Calculated properties

crystal  space group  system  functional  remark  result
MgIn₂S₄ (magnesium thioindate)  Fd-3m, no. 227  -  HSE06  -  computed E_g^dir 2.75 eV
ScHfRh2  Fm-3m  -  r²SCAN  -  calculated density 10.54 g/cc; decomposition energy (negative if stable) 22 meV atom⁻¹; cohesive energy 6.31 eV per atom; electronic DOS g(E_F) 0.78 per eV per atom
Ruddlesden-Popper Ba₂ZrO₄  -  -  phonons at Γ and the response to a field (r²SCAN)  -  ε_static as supplied to AMSET 35.6; effective phonon energy for polar optical scattering 59 meV
Sr-Rh-Sn compound Sr₂Rh₁₂Sn₇  P-6, no. 174  -  r²SCAN  -  shear elastic modulus 23 GPa; Young modulus 65 GPa
La-Rh-Ga compound LaRhGa₆  P4/mmm, no. 123  -  r²SCAN  -  calculated density 7.32 g/cc; decomposition energy (negative if stable) -1 meV atom⁻¹; cohesive energy 3.90 eV per atom; electronic DOS g(E_F) 0.31 per eV per atom
Cs₂Te₃ (cesium telluride)  Cmc2₁, no. 36  -  perturbation theory (r²SCAN)  -  optical dielectric constant (AMSET input) 7.5
W-Al compound WAl₄  Cmmm, no. 65  -  r²SCAN  the magnetic order is undecided  maximum magnetic moment on an individual atom 0.41 μ_B; J_s 0.10 T; spin polarization ratio at the Fermi energy (absolute value) 14 %; energy of the lowest non-ferromagnetic order relative to the ferromagnetic state 1 meV per magnetic atom
Hg₂GeSe₄  I-4, no. 82  -  r²SCANh, of the electrons alone, at long wavelengths  -  birefringence magnitude 0.090; refractive index n 2.885
SnV₄O₁₂ (tin vanadium oxide)  P-1, no. 2  -  r²SCAN+rVV10  -  enthalpy of formation -2.4 eV per atom
CuMg₂GaSe₄ (copper magnesium gallium selenide)  I-42m, no. 121  -  DD-RSH-CAM with spin-orbit coupling  -  computed band gap 3.0 eV
Ba₃Ge₂B₆O₁₆  P-1, no. 2  -  r²SCAN  with a line 93% as strong at 191 cm⁻¹  dominant Raman peak position (120–400 cm⁻¹ window) 184 cm-1
Ba₃Al₃N₅ (barium aluminum nitride)  P-1, no. 2  temperature: 300  PBEsol  -  κ_L along the c axis at 300 K from the phonon BTE with PBEsol 4.18 W/m-K